compound & symmetry & theory & result \\
\hline
Pt2ZnIn & I4/mmm & r2SCAN+rVV10 & density 15.10 g cm⁻³; decomposition energy (negative if stable) 66 meV atom⁻¹; E_coh 4.69 eV/atom; Fermi-level density of states 0.22 per eV per atom \\
Sr3Y2Si3 & Pc & DFT-r2SCAN & density 3.56 g cm⁻³; decomposition energy (negative if stable) 30 meV atom⁻¹; E_coh 4.05 eV/atom; Fermi-level density of states 0.35 per eV per atom \\
Ba3LaCuAs4 & P4/mmm & DFT-r2SCAN & density 5.16 g cm⁻³; decomposition energy (negative if stable) 252 meV atom⁻¹; E_coh 3.86 eV/atom; Fermi-level density of states 0.09 per eV per atom \\
In2MoO6 & Pbcn & DFT-r2SCAN & density 6.27 g cm⁻³; decomposition energy (negative if stable) 34 meV atom⁻¹; E_coh 4.99 eV/atom \\
Lu3NiFe2O9 & Cc & r2SCAN+U & density 7.80 g cm⁻³; decomposition energy (negative if stable) 31 meV atom⁻¹; Fermi-level density of states 0.04 per eV per atom \\
LiY2Cr3O6(CO3)2 & P-1 & DFT-r2SCAN & density 4.16 g cm⁻³; decomposition energy (negative if stable) 34 meV atom⁻¹; E_coh 6.02 eV/atom \\
Ba2MoO4 & I4/mmm & r2SCAN+rVV10 & density 6.65 g cm⁻³; decomposition energy (negative if stable) -9 meV atom⁻¹; E_coh 5.90 eV/atom; Fermi-level density of states 0.19 per eV per atom \\
Bi3InTe6 & C2/m & r2SCAN+rVV10 & density 7.33 g cm⁻³; decomposition energy (negative if stable) 14 meV atom⁻¹; E_coh 2.82 eV/atom \\
Sr3GaO2 & Cmcm & DFT-r2SCAN & density 4.78 g cm⁻³; decomposition energy (negative if stable) 161 meV atom⁻¹; E_coh 4.31 eV/atom; Fermi-level density of states 0.18 per eV per atom \\
LaCu2O4 & C2/c & r2SCAN+U & density 6.49 g cm⁻³; decomposition energy (negative if stable) -21 meV atom⁻¹ \\
Ir2TaGa & I4/mmm & DFT-PBEsol & density 17.80 g cm⁻³; decomposition energy (negative if stable) 23 meV atom⁻¹; Fermi-level density of states 0.23 per eV per atom \\
MgScTi3V3N8 & R-3m & DFT-r2SCAN & density 5.20 g cm⁻³; decomposition energy (negative if stable) 59 meV atom⁻¹; E_coh 6.11 eV/atom; Fermi-level density of states 0.25 per eV per atom \\